Computed values

According to B3LYP+SOC, Na₂BaSnCl₆ (space group R3, rhombohedral) (constrained to the Na₂SrSnCl₆ lattice) has a lowest zone-centre optic mode frequency (negative when imaginary) of 62.68 cm^-1.

At the PET-OMat-S (machine-learned potential) level, CaNiCuSi₂ (space group I4̄m2, tetragonal) shows a lowest zone-centre optic mode frequency (negative when imaginary) of 127.0 cm^-1.